Calculated properties

Task: estimate the rev-vdW-DF2//r2SCAN+rVV10 result for the ligand transfer F* + CH3COCl → Cl* + CH3COF, which hands Cl to a top Zn atom (originally bonded to 4 F and 1 O) on fluorine-passivated wurtzite ZnO(10-10) with 11.9 fluorine atoms per nm² (1.34 nm² cell) (remark: not checked against measurements; other bonds change too; the surface is metastable, as it has a lower form).
Answer: adsorption energy before reaction (negative if bound) -0.70 eV

Task: estimate the rev-vdW-DF2 on r2SCAN+rVV10 geometries result for the reaction Ga-O + H2O → Ga-OH + H-O of one molecule with one Ga-O bond in a-InGaZnO4 (at one 1.84 Å bond picked as typical, with the attacked Ga bonded to 4 O, and the leaving O to 2 Ga and 1 Zn at angles of 118° and 122° to the bond) (remark: not checked against measurements; a learned potential made the glass; other bonds change too; the search is unsure in glasses with a metal; includes a lasting rearrangement of the glass).
Answer: E(pre-reaction complex) − E(empty glass) − E(free molecule) 1.37 eV

Task: estimate the r2SCAN-D4//ωB97X-D3(BJ) result for the protonolysis reaction SiH2Cl2(g) + PH3(g) → PH2SiH2Cl(g) + HCl(g) (remark: the same calculation in ωB97M-V missed its lab check on activation energies).
Answer: activation enthalpy at 298 K relative to the separated reactants on the singlet surface 126.9 kJ mol⁻¹

Q: What does DFT-HSE06 give for a Si vacancy near the interface of nitrided SiO2 on the polar faces of 4H-SiC (5.8 Å into the 4H-SiC from interface 1, the Si face, (0001), of 4H-SiC against nitrided SiO2, at a site bonded to 4 C) (remark: one site in one model; shallow levels aren't counted; the defect moves or rebonds away from this site; includes a wider rearrangement of the stack)?
A: The thermodynamically stable charge state with E_F at the 4H-SiC valence band maximum is 2 e and the stable charge state for E_F at the 4H-SiC conduction band minimum is -2 e.

Q: What does LAK with a full core hole on r2SCAN geometries give for an O atom (of a hydroxyl; neighbours Ga at 2.05 Å (which has 6 O), In at 2.15 Å (6 O); H at 0.973 Å; 0.97 Å from the defect) at interstitial H (charge +1; as a hydroxyl; nearest metals Ga at 2.2 Å, In at 2.6 Å, In at 3.0 Å, Ga at 3.1 Å and In at 3.2 Å) in amorphous In-Ga oxide (In:Ga = 3:1) (remark: such values missed their lab check; a learned potential made the glass)?
A: The O K-edge NEXAFS onset shift referenced to the same atom without the defect is 2.23 eV and the centre-of-gravity shift of the O K-edge absorption spectrum with respect to the same atom in the defect-free cell is 0.98 eV.

Task: estimate the binary-encounter-Bethe (BEB) theory on G0W0 levels//ωB97X-D3(BJ) result for gaseous BHCl (name: chlorohydridoboron) (remark: not checked against measurements).
Answer: total EI cross section (70 eV) 5.79 Å², total EI cross section (100 eV) 5.50 Å², total EI cross section (200 eV) 4.19 Å², total EI cross section (500 eV) 2.38 Å² and total EI cross section (1000 eV) 1.42 Å²

Q: What does transition-state theory on r2SCAN+rVV10 give for the reaction S-S + CH3OH → S-OCH3 + H-S of one molecule with one S-S bond in a-GeS2 (at one 2.05 Å bond picked as typical, with the attacked S bonded to 1 S and 1 Ge, and the leaving S to 1 S and 1 Ge at an angle of 93° to the bond) (remark: not checked against measurements; a learned potential made the glass; the highest of 2 saddles; no tunnelling or back reaction)?
A: The lg A at 900 °C (prefactor A in s⁻¹, incl. ZPVE contribution) is 13.5.

Q: What does r2SCAN+rVV10 give for a top Y atom (originally bonded to 5 O) carrying 3 Cl and 1 CO (the surface has 3 H on its O atoms) on bare bixbyite Y2O3(111) surface (1.94 nm² cell) (remark: a state may be metastable)?
A: The Bader charge q of the yttrium atom is 2.17 e, the Σq_Bader over the ligands is -2.43 e, the outward shift of the Y atom is 0.77 Å, the d_min(Y–surface) is 2.14 Å and the residual coordination number of the Y atom to the surface is 3.

Q: What does HSE06 ΔSCF on r2SCAN+rVV10 geometries give for an O atom (bonded to C and Nb; accepting 2 H bonds from O; one of 5 alike) of intact adsorbed Nb(OEt)5 on hydroxylated α-Al2O3(0001), with 15.3 bridging OH per nm² (coverage 0.73 per nm²) (remark: its lab check passed, but had no case like this)?
A: The O 1s BE (vs. E_vac of the adsorbate-free surface, one-point calibration to experiment) is 535.62 eV and the ΔBE(O 1s) vs. the substrate peak is 1.47 eV.

Task: estimate the HSE06 ΔSCF on r2SCAN geometries result for a Zn atom (neighbours O at 1.88, 1.89 and 2.02 Å; nearest metal Zn at 2.97 Å; 2.39 Å from the defect) at an O vacancy (charge +2; the missing O was bonded to 2 In and 2 Zn; nearest metals Zn at 2.4 Å, In at 2.6 Å, Zn at 2.6 Å, In at 2.7 Å and In at 3.3 Å) in amorphous indium gallium zinc oxide with an atomic ratio of In:Ga:Zn = 5:1:3 (remark: not checked against measurements; a learned potential made the glass; includes a lasting rearrangement of the glass; without the cell's charged background, about 0.2 eV higher per unit of positive charge).
Answer: ΔBE(Zn 2p) relative to the Zn mean in the defect-free film 0.98 eV

Task: estimate the transition-state theory on rev-vdW-DF2 on r2SCAN+rVV10 geometries result for one P atom on free-standing monolayer 1H-WS2 with two S vacancies, one in each face and as close as they can be (remark: not checked against measurements; bonds of the sheet break open; only between two bound sites, not for getting free; leaving the opening costs more; rough, by a factor of ten or more; no tunnelling).
Answer: common logarithm of the rate per second of passage over the barrier through the sheet, from where it lands, at 25 °C -29.4 and common logarithm of the rate per second of passage over the barrier through the sheet, from where it lands, at 400 °C -5.9

Task: estimate the DFT-r2SCAN result for an In atom (with a share of the trapped electrons; neighbours O at 2.19, 2.23, 2.25 and 2.26 Å; nearest metal Ga at 2.61 Å; 1.61 Å from the defect) at an O vacancy (charge 0; the missing O was bonded to 1 In and 2 Ga; nearest metals In at 1.6 Å, Ga at 1.7 Å, Ga at 2.2 Å, Zn at 3.4 Å and Zn at 3.5 Å) in amorphous indium gallium zinc oxide with an atomic ratio of In:Ga:Zn = 2:1:1 (remark: not checked against measurements; a learned potential made the glass; with the core hole its sign may differ).
Answer: initial-state In 1s core-level shift (CLS) from the mean In binding energy in the defect-free film 0.42 eV and initial-state indium 1s core-electron binding energy minus that of the same atom without the defect 0.39 eV

Task: estimate the LAK on r2SCAN geometries result for a metal with a share of the trapped electrons at interstitial H (charge -1; with two electrons trapped on metals) in amorphous indium gallium zinc oxide with an atomic ratio of In:Ga:Zn = 1:3:2 (remark: such values missed their lab check; a learned potential made the glass; some sites include a lasting rearrangement of the glass; most sites are probably less stable than at charge +1).
Answer: absolute ⁶⁷Zn C_Q (mean of 6 sites where that metal is Zn) 23.0 MHz, unsigned ⁶⁷Zn QCC (C_Q), min. over 6 Zn sites 16.4 MHz, max abs(C_Q) of ⁶⁷Zn over 6 sites where the atom is Zn 35.9 MHz, ⁶⁷Zn C_Q magnitude std. dev. (1σ, 6 Zn sites) 7.3 MHz, ⁷¹Ga nuclear quadrupole coupling constant C_Q (mean absolute value, 20 sites with Ga in that position) 24.0 MHz and lowest absolute value of e²qQ/h (C_Q) for ⁷¹Ga among 20 such sites occupied by gallium 12.6 MHz

Task: estimate the optB88-vdW//rev-vdW-DF2 result for ruthenium–ligand bond scission Ru(CH3C(CH)C(CH2)CH3)* → Ru* + CH3C(CH)C(CH2)CH3* on Al/Ru-terminated RuAl(110) (remark: the same calculation in rev-vdW-DF2 missed its lab check).
Answer: activation energy (E_a) relative to the adsorbed reactant state 0.87 eV

Task: estimate the r2SCAN on r2SCAN+rVV10 geometries result for an O atom (in a molecule with no bond to the surface; bonded to C and Si; accepting 2 H bonds from O) of intact adsorbed SiMe3(OMe) on Si(100)-(2×1), with one OH and one H on each dimer, and every OH on the same side of the row (coverage 0.85 per nm²) (remark: the surface is metastable, as it has a lower form).
Answer: Bader effective charge of oxygen in the ground state -1.38 e, Bader charge on core-ionised O, counting the hole's positive charge -0.80 e and extra electrons in the adsorbate's Bader volumes with the core hole relative to the ground state (overestimate of charge transfer) 0.09

Q: What does DFT-HSE06 give for Se on O's site in alpha-MoO3 (Pnma) (on the 4c site with 1 Mo neighbours at a mean 1.67 Å) (remark: this charge state isn't settled)?
A: The nearest-neighbour Se–Mo distance, charge state -1 is 2.17 Å and the Se off-site displacement, q = -1 is 0.29 Å.

Q: What does DLPNO-CCSD(T)/CBS//B3LYP-D4 plus ωB97M-V/SMD solvation give for the aqueous cleavage of the Si-C bond of Si(OH)2-CH2 in the ring Si(OH)2CH2(SiH2CH2) (a cluster model of SiC or SiCO) by F⁻ (3 further explicit waters, etchant at 1 mol/L, associative path) (remark: this method missed its lab check; the change with temperature is unreliable)?
A: The log10 of the reaction rate per bond in 1/s from the Eyring equation at 80 °C with 1 M etchant is 0.9.

Q: What does ωB97M-V/SMD//B3LYP-D4 with 12 explicit outer waters plus a DLPNO-CCSD(T) correction found without them give for the aqueous protolytic equilibrium [Au(CH3N5)(OH)(H2O)2]²⁺ ⇄ [Au(CH3N5)(OH)2(H2O)]⁺ + H⁺ (ligand, in any protonation state: 5-aminotetrazolate) (remark: the same calculation in ωB97M-V/SMD missed its lab check; the method's mean absolute error on like measurements is 1.9 log units)?
A: The acidity constant pK_a at 25 °C is -1.9.

Task: estimate the DFT-r2SCAN result for Mn on B's site in cubic BAs (F-43m) (in its lowest form at each charge) (remark: not checked against measurements).
Answer: acceptor ionization energy (0/−) 0.46 eV, pressure coefficient of ε(0/-1) − E_V 7 meV/GPa and rate of change with pressure of E_C − E_T for the (0/-1) level -14 meV/GPa

Q: What does DFT-PBEsol give for a perovskite CaTiO3 supercell of 8 formula units with 1 Ti replaced by In and another 1 by Ta (lowest arrangement found, stress-free, space group P1, pseudocubic axes a ≤ b ≤ c, single domain at 0 K and fixed strain) (remark: the same calculation in r2SCAN+rVV10 missed its lab check; the cell is polar, so this may be a frozen ferroelectric's response; r2SCAN+rVV10 overestimates undoped CaTiO3's permittivity)?
A: The a-axis large-signal dielectric constant κ for a ±1 MV/cm field swing is 139, the electric-field-induced polarisation at 1 MV/cm along the stiffer of the ±a directions is 9.09 μC/cm², the dielectric energy density under 1 MV/cm applied in the less polarizable sense along a is 3.98 J/cm³, the field-induced polarization along a at 1 MV/cm (softer sense) is 15.40 μC/cm² and the stored energy density ∫E dP from 0 to 1 MV/cm along a, in the softer sense is 6.12 J/cm³.

Task: estimate the r2SCAN+rVV10 result for layered hexagonal GaN alloyed with Mg and Hf (16.7% and 16.7% of the cation sublattice, respectively), flat layers imposed (clamped to the wurtzite phase's (0001) plane at 0% biaxial strain, one quasi-random Ga32Mg8Hf8N48 cell).
Answer: volume per cation 22.68 Å3, c-to-a ratio 1.487 and mean biaxial stress (tension positive) -19.3 GPa

Q: What does r2SCAN+rVV10 give for a shorted capacitor of wurtzite AlN (0001) between W(110) electrodes (8 cation planes thick, bcc W strained to fit the film, abrupt single-domain model, polarized from bottom to top, with one N vacancy in the layer of cation plane 4 from the bottom, one per 42 Å², neutral cell, planes counted from the interface that the polarization points away from) (remark: not checked against measurements)?
A: The out-of-plane polar shift between the cation and anion sublattices at cation layer 8 is 0.67 Å.

Task: estimate the rev-vdW-DF2 result for the band of the rock of CH3 bonded to Al (mixed with the Al-C stretch of CH3 bonded to Al; the higher in wavenumber of 2 such; one mode per cell) at the reacting site after the step AlMe2(OiPr) → AlMe(OiPr)* + Me* on Mo(110) (clean) (1.1 nm² cell) (remark: not checked against measurements; the product may have lower forms).
Answer: IR intensity per cell with the field normal to the surface 16 km/mol

Q: What does r2SCAN+rVV10 give for Al-doped rutile TiO2 with 2 Al replacing Ti and 1 O vacancy per 8 formula units (lowest arrangement found, (101) film strained 50% of the way to the lattice of RuO2, space group P1, the ideal rutile cell's axes) (remark: not checked against measurements; the film keeps a shear from its dopants' order; undoped rutile TiO2 comes out much too soft; includes local shifts around the defects)?
A: The ionic polarization P_ion (nominal charges) is 12.1 μC/cm².